Simulation summary

1. LiAsSe2 [P4/mmm]: r2SCAN+D3(BJ) (remark: doubtful: it includes the strain energy of another functional's geometry) total energy with respect to the Cc structure 119.5 meV atom⁻¹